DFT (PBEsol) predicts that the band of the symmetric Si-C stretch of CH3 bonded to Si (mixed with the symmetric Si-O stretch of O bonded to two Si; one mode per cell) at the reacting site before the step O-SiMe3* + ZrCp(NMe2)3 → O-Zr(C5H5)(NMe2)2* + SiMe3(NMe2) (earlier: SiMe3(NMe2) binds at O-H and loses NMe2 as HNMe2) on (101)-oriented alpha-cristobalite SiO₂ with 4.9 Q3 Si-OH surface sites per nm² (A_cell = 1.6 nm²) (remark: not checked against measurements; less sure, as it couples to atoms that were held; rough, from few k-points) has a per-cell infrared absorption intensity summed over x and y in the surface plane of 1.1 km/mol.